Calculated properties

Bi3Te2Se in P3m1, No. 156 (-2.4% biaxial strain in the (0001) plane) was studied in PET-MAD-S 1.6+D3(BJ) (machine-learned potential), where its ΔE vs. the undeformed cell equals 6.285 meV per atom and its average in-plane stress (tensile positive) equals -1.295 GPa.
Within PET-MAD-S 1.6 (machine-learned potential), ordered In0.8Ga0.2P0.6As0.4 in R3m, No. 160 (-1.2% biaxial strain in the (0001) plane) is found to have a ΔE vs. the undeformed cell of 3.010 meV per atom and an average in-plane stress (tensile positive) of -1.597 GPa.
Within WC, Na6S5O in P3, No. 143 (+1% uniaxial strain along [1-100]) is found to have a ΔE vs. the undeformed cell of 0.204 meV per atom and an applied uniaxial stress (σ > 0 for tension) of 0.378 GPa.
Within DFT-LDA, Mo2Se3Te in P3m1 (-0.5% uniaxial strain along [11-20]) is found to have a ΔE vs. the undeformed cell of 0.284 meV per atom and an applied uniaxial stress (σ > 0 for tension) of -0.859 GPa.